DFT results

r²SCAN run on MnP-type PdSi(010) capped with a thin melt-quenched TiN layer, film areal density 44×10¹⁴ cm⁻², averaged over 2 structural models, A = 137 Å² (remark: not checked against measurements; a learned potential made the layer; so thin a layer can crystallize, which makes the result depend on the cell; a lower electronic state was found but not used) finished: k∥-conserving fraction of electron reflection = 0.38, interband reflection fraction for electrons = 0.61
r²SCAN run on Al-terminated C2/m CuAl(001) with one adsorbed H atom per cell, cut with its top layer 0.22 Å above the next (Al) layer, termination variant 1, 146 Å² surface cell, cell with β = 125° (remark: not checked against measurements; the bare face reconstructs in this cell; includes a change of the whole surface's reconstruction) finished: k∥-conserving fraction of electron reflection = 0.61, interband reflection fraction for electrons = 0.47
r²SCAN run on CsCl-type NiAl(110) with one surface Ni vacancy per cell, slab supercell with a 93 Å² surface area per side (remark: not checked against measurements) finished: k∥-conserving fraction of electron reflection = 0.77, interband reflection fraction for electrons = 0.06
r²SCAN run on fcc Cu(110) after random deposition of 3.7 O atoms per nm² and a subsequent anneal, average of 2 samples, 108 Å² surface supercell (remark: not checked against measurements) finished: k∥-conserving fraction of electron reflection = 0.35, interband reflection fraction for electrons = 0.00
r²SCAN run on CsCl-type RhAl(110) capped with a thin melt-quenched Si3N4 layer, film areal density 49×10¹⁴ cm⁻², averaged over 2 structural models, A = 100 Å² (remark: not checked against measurements; a learned potential made the layer; a wider cell would probably scatter more) finished: k∥-conserving fraction of electron reflection = 0.52, interband reflection fraction for electrons = 0.30
r²SCAN run on MnP-type NiSi(010) capped with a thin melt-quenched TiN layer, film areal density 44×10¹⁴ cm⁻², averaged over 2 structural models, A = 114 Å² (remark: not checked against measurements; a learned potential made the layer; so thin a layer can crystallize, which makes the result depend on the cell; a lower electronic state was found but not used) finished: k∥-conserving fraction of electron reflection = 0.39, interband reflection fraction for electrons = 0.57
r²SCAN run on CsCl-type RuSi(110) capped with a thin melt-quenched TiN layer, film areal density 44×10¹⁴ cm⁻², averaged over 2 structural models, A = 96 Å² (remark: not checked against measurements; a learned potential made the layer; so thin a layer can crystallize, which makes the result depend on the cell; a wider cell would probably scatter more) finished: k∥-conserving fraction of electron reflection = 0.76, interband reflection fraction for electrons = 0.25
r²SCAN run on D513 Ni2Al3(11-20) with one adsorbed Cl atom per cell, 135 Å² surface cell (remark: not checked against measurements) finished: k∥-conserving fraction of electron reflection = 0.79, interband reflection fraction for electrons = 0.26